DFT results

Calculations on the elementary step Rh(C2H5)Cl2* → RhCl2* + C2H5* on RhAl(110) with mixed Al/Rh termination with rev-vdW-DF2 (remark: this method puts whole depositions too far uphill) yield a reaction energy with each species adsorbed separately of -0.07 eV.
Calculations on the N-for-O substitution in amorphous In-Ga oxide with 1 In to every 5 Ga (charge -1, as a nitride ion, with N bonded to Ga at 1.83 Å, Ga at 1.86 Å, Ga at 1.88 Å) with r²SCAN (remark: a learned potential made the glass) yield a wavenumber of the highest harmonic normal mode of the defect in a frozen host of 740 cm-1 and a Bader charge on that N atom of -1.57 e.
Calculations on (O<sub>2</sub>)_i in amorphous In–Ga–Zn–O (In:Ga:Zn = 3:1:1) (cavity-adjacent position occupied in the 0 charge state by spin-triplet O<sub>2</sub>, both O atoms uncoordinated by metal) with HSE06 (remark: a learned potential made the glass; not checked against measurements, and a related check on crystals missed; one site in one model) yield a (0/-2) defect level below the bottom of the conduction band of 0.00 eV, a (0/-1) defect level below the bottom of the conduction band of 0.03 eV and a (-1/-2) defect level below the bottom of the conduction band of -0.03 eV.
With LAK on r2SCAN geometries, we obtain for a Ga atom (bonded to 4 O; 3.36 Å from the defect) at interstitial H (charge -1; as a hydroxyl; nearest metals Zn at 2.3 Å, Zn at 2.4 Å, Ga at 3.0 Å, In at 3.0 Å and Zn at 3.0 Å) in amorphous InGaZnO<sub>4</sub> with a low mass density of 5.53 g cm⁻³ (remark: such values missed their lab check; a learned potential made the glass; metals trap two of the electrons, and in HSE06 such forms are almost never as stable as charge +1; includes a lasting rearrangement of the glass) a ⁷¹Ga quadrupole coupling constant (C_Q) of 13.9 MHz.
With HISS, we obtain for O vacancy with added H near the amorphous HfO<sub>2</sub>/amorphous InGa<sub>3</sub>Zn<sub>2</sub>O<sub>8</sub> interface (a-InGa<sub>3</sub>Zn<sub>2</sub>O<sub>8</sub> side of interface 1, d = 1.4 Å) (remark: one site in one model; includes a wider rearrangement of the stack; the passivant doesn't stay bonded at the defect; not checked against measurements) an energy released on binding a free H atom, with the defect in charge state +1 both before and after of 3.49 eV and a binding energy with respect to atomic H (positive = exothermic binding) at E<sub>F</sub> = E<sub>C</sub> of amorphous InGa<sub>3</sub>Zn<sub>2</sub>O<sub>8</sub> of 2.12 eV.
With HSE06, we obtain for a phosphorus substitutional on oxygen in m-HfO<sub>2</sub> (O site type: 3 × Hf at mean 2.08 Å, spin polarization 0 μB at q = +7 and 1 μB at q = +6) (remark: it has rearranged away from the named sites; one charge is never the lowest (negative U); an unsure charge correction) a ΔQ (+7/+6) of 3.86 amu^½ Å and a largest atom displacement on changing charge state, +7/+6 of 0.52 Å.
With transition-state theory on r2SCAN+rVV10, we obtain for the reaction O-H* + Ta(NtBu)(NMe2)3 → O-Ta(NtBu)(NMe2)2* + HNMe2 (Ta(NtBu)(NMe2)3 = (tert-butylimido)tris(dimethylamido)tantalum) on methylated amorphous SiO<sub>2</sub> as a model for SiOCH, with 2.8 Si–CH<sub>3</sub> nm⁻² and 1.4 OH nm⁻² (at a gas pressure of 10 Pa, in a 1.45 nm² simulation cell) (remark: this method missed its lab check on sticking probabilities; an upper limit; no saddle was found; one patch of a glass that a learned potential made; the slab may have a lower form) a log10 of the net rate per site in s⁻¹ at 150 °C, ignoring competing reactions of 4.1, a log10 of the net rate per site in s⁻¹ at 250 °C, ignoring competing reactions of 4.1, a log10 of the net rate per site in s⁻¹ at 350 °C, ignoring competing reactions of 4.0 and a log10 of the net rate per site in s⁻¹ at 450 °C, ignoring competing reactions of 4.0.
Calculations on gaseous TaH⁺ (cation of: tantalum monohydride) with ωB97M-V//ωB97X-D3(BJ) yield a multiplicity of the most stable spin state of 4.
Calculations on H on Se's site in free-standing monolayer 1T-SnSe2 with rev-vdW-DF2 (remark: depends on the cell's size; a lower bound, as the guest's own compounds aren't counted; not checked against measurements) yield a neutral dopant formation energy in Sn-rich conditions with H<sub>2</sub>(g) as the H reference of 0.86 eV and a neutral dopant formation energy in Se-rich conditions with H<sub>2</sub>(g) as the H reference of 1.26 eV.
Calculations on the Cl-loss channel forming RuCl(OH)⁻ in DEA to gaseous RuCl2(OH) with r2SCAN-D4//ωB97X-D3(BJ) (remark: not checked against measurements; a ground state's spin is unsure) yield a thermochemical onset at 0 K of 1.09 eV.
Calculations on a single Cl adatom on Cu(111) with RPBE (remark: not checked against measurements) yield an adsorption energy relative to the free atom (negative = bound) of -2.875 eV.
With r²SCAN, we obtain for O on C's site in 4H-SiC (space group P63mc) (in its lowest form at each charge) (remark: not checked against measurements) a P<sub>min</sub> (q = +1, E<sub>F</sub> at VBM), lowest principal value of the elastic dipole tensor P<sub>ij</sub> (P > 0 for expansion) of -5.6 eV, an intermediate principal value of the force dipole tensor (elastic dipole, positive for dilation of the crystal) in the +1 charge state, E<sub>F</sub> at the valence band top of -0.2 eV and a P<sub>max</sub>(q = +1, E<sub>F</sub> = E<sub>VBM</sub>), largest eigenvalue of the elastic dipole tensor (positive = expansion) of 11.9 eV.
Calculations on an isolated pair of neutral Ne and Cd atoms (lowest electronic state found, the interaction energy over the bare nuclei's repulsion) with scalar-relativistic r2SCAN (remark: not checked against measurements) yield a screening function χ at an internuclear separation of 0.2 Å of 0.256, a screening function χ at an internuclear separation of 0.25 Å of 0.197, a screening function χ at an internuclear separation of 0.3 Å of 0.155, a screening function χ at an internuclear separation of 0.35 Å of 0.126, a screening function χ at an internuclear separation of 0.4 Å of 0.103 and a screening function χ at an internuclear separation of 0.45 Å of 0.0847.
With PBEsol, we obtain for an adsorbed tantalum cluster of 3 atoms on clean AlN(10-10) (lowest-energy isomer identified, without surface reaction) (remark: the same calculation in r2SCAN+rVV10 missed its lab check; the flat form isn't level) an energy per atom relative to the bulk metal of 2.42 eV and a cohesive energy per atom of the adsorbed cluster, including its bonding to the surface, vs. free atoms (positive = bound) of 6.51 eV.
With r2SCAN+rVV10, we obtain for a free-standing (001) film of 6 cation layers cut from antipolar orthorhombic (Pbca) ZrO2 (indexed on a 10.1 × 5.3 × 5.1 Å cell, with 2 H2O taken up on each face per 53 Å² cell) (remark: not checked against measurements) a cation sublattice layer spacing L1–L2 (L1 at the surface, both faces averaged) of 2.481 Å, a cation sublattice layer spacing L2–L3 (L1 at the surface, both faces averaged) of 2.541 Å and a cation sublattice layer spacing L3–L4 (L1 at the surface, both faces averaged) of 2.536 Å.
Calculations on the removal of one surface atom as Al(g) on S adsorbed on clean Al(110), coverage 2.2 nm⁻² (0.90 nm^2 surface supercell) with rev-vdW-DF2//r2SCAN+rVV10 (remark: not checked against measurements; an upper bound) yield a lowest-energy removal cost among the sites examined, any ligands taken off the surface of 3.32 eV.
With transition-state theory on HSE06-D3(BJ)//r2SCAN+rVV10, we obtain for the reaction GeH4(g) + H* → GeH3* + H2(g) (exchange with a surface group; the molecule's Ge atom gives one of its own H atoms to the leaving group, and takes the surface's) at a surface Si atom on H-terminated Si<sub>0.5</sub>Ge<sub>0.5</sub>(001)-(2×1), pseudomorphically strained to Si (−2.0%) (periodic surface cell, 2.36 nm²) (remark: not checked against measurements; a lower path may exist; one random arrangement of the alloy) a log10[k(800 °C)/s⁻¹], starting from the adsorbed state of 3.8.
Calculations on aqueous [Fe(C6H5O)(H2O)5]²⁺ (octahedral, sextet, ligand bound by 1 phenolic O; ligand, in any protonation state: phenolate) with B3LYP-D4/C-PCM with 12 explicit outer waters (remark: a ligand is largely a radical, so the oxidation state is only formal) yield a mean bond length from Fe to the ligand's phenolic O of 1.865 Å, an average iron–water bond length of 2.119 Å, a number of hydrogen bonds donated to outer-sphere water molecules of 10 and a no. of H-bonds accepted from outer H₂O of 3.
Calculations on an isolated pair of neutral Ga and As atoms (lowest electronic state found) with scalar-relativistic r2SCAN yield an energy difference ΔE between the second-lowest and lowest electronic configurations found at a separation of 0.45 Å of 0.38 eV, an energy difference ΔE between the second-lowest and lowest electronic configurations found at a separation of 0.5 Å of 0.26 eV, an energy difference ΔE between the second-lowest and lowest electronic configurations found at a separation of 0.6 Å of 0.80 eV, an energy difference ΔE between the second-lowest and lowest electronic configurations found at a separation of 1.8 Å of 0.23 eV, an energy difference ΔE between the second-lowest and lowest electronic configurations found at a separation of 2 Å of 0.44 eV and an energy difference ΔE between the second-lowest and lowest electronic configurations found at a separation of 2.2 Å of 0.44 eV.
With optB86b-vdW on r2SCAN geometries, we obtain for a gold substitutional on silicon in CoSi<sub>2</sub> (space group Fm-3m) (element-rich limits at μ<sub>i</sub> = μ<sub>i</sub>(pure element) or where a vacancy formation energy reaches zero, other compounds neglected) (remark: not checked against measurements) a solution energy of Au under Co-rich conditions, relative to bulk Au of 1.43 eV and a solution energy of Au under Si-rich conditions, relative to bulk Au of 2.10 eV.
Calculations on the gas-phase ligand exchange Ga(CH3)3 + BCl3 → Ga(CH3)2Cl + BCl2CH3 with transition-state theory with Eckart tunneling on r2SCAN-D4//ωB97X-D3(BJ) (remark: not checked against measurements) yield a log₁₀ of the rate coefficient in cm³ molecule⁻¹ s⁻¹ at 100 °C in the high-pressure limit of -17.5, a log₁₀ of the rate coefficient in cm³ molecule⁻¹ s⁻¹ at 200 °C in the high-pressure limit of -16.9, a log₁₀ of the rate coefficient in cm³ molecule⁻¹ s⁻¹ at 300 °C in the high-pressure limit of -16.4 and a log₁₀ of the rate coefficient in cm³ molecule⁻¹ s⁻¹ at 400 °C in the high-pressure limit of -16.0.
With rev-vdW-DF2, we obtain for Rh(CH<sub>2</sub>CHCH<sub>2</sub>)<sub>3</sub> adsorbed on Rh(111) with an H precoverage of 5.1 nm⁻² (cell cross-section 1.57 nm^2) (remark: this method missed its lab check on clean surfaces; it may split as it lands) a change in E<sub>ads</sub> with respect to the pristine surface (positive = less strongly bound) of 0.01 eV.
With scalar-relativistic Hartree-Fock, we obtain for the Re + Bi system (two neutral atoms in free space) (lowest-energy electronic solution found, vs. two non-interacting atoms) (remark: not checked against measurements) an interaction potential at an internuclear distance of 1 Å of 374.5 eV and an interaction potential at an internuclear distance of 1.1 Å of 244.0 eV.
With LAK on r2SCAN geometries, we obtain for an In atom (neighbours O at 2.06, 2.07, 2.10, 2.30 and 2.34 Å; nearest metal Ga at 3.08 Å; 5.64 Å from the defect) at an O vacancy (charge +1; the missing O was bonded to 1 In and 2 Zn; nearest metals Zn at 2.0 Å, Zn at 2.3 Å, In at 2.3 Å, Ga at 3.3 Å and Ga at 3.5 Å) in amorphous In-Ga-Zn oxide (In:Ga:Zn = 1:1:2) (remark: a learned potential made the glass; it may ionize in a larger cell; this form is never the stable one in HSE06) a site-projected s spin magnetisation (PAW sphere) of 0.004 electrons, a p-projected spin density integrated over the atomic PAW sphere of 0.001 electrons and a spin-up minus spin-down d occupation in the atom's PAW sphere of 0.000 electrons.